The reaction S-S + HCl → S-Cl + H-S of one molecule with one S-S bond in amorphous GeS2 (at one 2.06 Å bond picked as typical, with the attacked S bonded to 1 S and 1 Ge, and the leaving S to 1 S and 1 Ge at an angle of 95° to the bond, in the product) was studied in r2SCAN+rVV10 (remark: a learned potential made the glass), where its distance from the attacked S to the leaving S equals 4.24 Å, its distance from the attacked S to the molecule's Cl equals 2.03 Å, its distance from the molecule's Cl to the transferred H equals 2.24 Å and its distance from the leaving S to the transferred H equals 1.35 Å.